Computed values

compound; symmetry; method; V/N [Å³ per atom]
Rb6Ba2CaI12; R-3; r²SCAN; 48.0
RbCl4F5; I4/m; r²SCAN; 21.9